PBE0-D3(BJ)//ωB97X-D3(BJ) predicts that the gas-phase ion-pair formation e⁻ + PtHMe3 → PtMe3⁺ + H⁻ + e⁻ (remark: not checked against measurements) has a 0 K thermochemical limit for the reaction of 8.16 eV.
PBE0-D3(BJ)//ωB97X-D3(BJ) gives the gas-phase dissociative electron attachment e⁻ + TiCp(NH2)2 → TiCp(NH2) + NH2⁻ (remark: not checked against measurements) a 0 K thermochemical limit for the reaction of 3.23 eV.